Calculated properties

* clean Cu(111), H2O adsorbed on a full inhibitor layer of hexafluoroacetylacetone (enol) (bound by Hhfac → C5HO2F6* + ½ H2; 2.7 per nm²), simulation cell cross-section 1.48 nm²: r²SCAN+rVV10 (remark: includes a rearrangement of the surface) closest approach of the molecule's O to any surface Cu atom 2.02 Å, closest approach of the molecule's H to any surface O atom 1.71 Å, net Bader charge of the adsorbed molecule 0.06 e